Calculated properties

beryllium copper gallium selenide BeCuGaSe3 in Cc, +1% (001) biaxial strain, out-of-plane dimension fixed by DFT (r2SCAN) (remark: doubtful) => harmonic mean of the directional hole effective masses 0.441 m0
C3H9In in P42/n, external pressure of 4.5 GPa by vdW-DF-cx => harmonic mean of the directional hole effective masses 1.233 m0
C2H6O2S in Cmcm by r2SCAN+D3(BJ) => harmonic mean of the directional hole effective masses 2.059 m0
rubidium calcium hydride in Pm-3m, (001) biaxial strain, ε = +1.6% by hybrid DFT (HSE06) (remark: doubtful) => harmonic mean of the directional hole effective masses 1.890 m0
H8NC3Cl in P21/c, -1.2% [010] uniaxial strain by DFT-PBEsol => harmonic mean of the directional hole effective masses 2.914 m0, strain-induced change in total energy 0.064 meV atom⁻¹, tension-positive uniaxial stress -0.165 GPa
C17H22B10 in P-1 by r2SCAN+D3(BJ) (remark: doubtful: the cell isn't fully relaxed) => harmonic mean of the directional hole effective masses 5.496 m0
BeS3SeZn3 in Cm by DFT-PBEsol => harmonic mean of the directional hole effective masses 0.462 m0, Voigt–Reuss–Hill shear modulus 36.54 GPa, Hill Young's modulus EH 94.78 GPa, Poisson's ratio from the Hill-averaged bulk and shear moduli 0.297, longitudinal wave velocity of the polycrystalline aggregate 5.469 km/s
Ge3O8Sn5 in P4mm by rev-vdW-DF2 => harmonic mean of the directional hole effective masses 2.362 m0
CdGaGeInN4 in I-4, -1% [100] uniaxial strain by LAK => harmonic mean of the directional hole effective masses 0.360 m0
Br3C2N in P21/c, external pressure of 1.5 GPa by GAM (remark: doubtful) => harmonic mean of the directional hole effective masses 2.828 m0
LiLa2NbO6 in P21/c by DFT (r2SCAN) (remark: doubtful) => harmonic mean of the directional hole effective masses 2.428 m0
FLaTe in P4/nmm by MGGAC => harmonic mean of the directional hole effective masses 0.438 m0
delafossite AgInO2 in R-3m by DFT-PBEsol (remark: doubtful: the gap is so narrow that the bands may be inverted) => harmonic mean of the directional hole effective masses 1.088 m0
F3NS in Pnma, external pressure of 4 GPa by DFT (r2SCAN) => harmonic mean of the directional hole effective masses 2.309 m0
Rb2I3BrF2 in Cmcm, Amm2 order with 50% unlike pairs by DFT-PBEsol => harmonic mean of the directional hole effective masses 1.209 m0, maximum zone-centre phonon frequency ω_max of the modelled cell 307.3 1/cm, energy relative to the ordered I4mm structure -3.300 meV atom⁻¹
n-butane (C4H10), external pressure of 2 GPa by DFT-PBEsol => harmonic mean of the directional hole effective masses 4.129 m0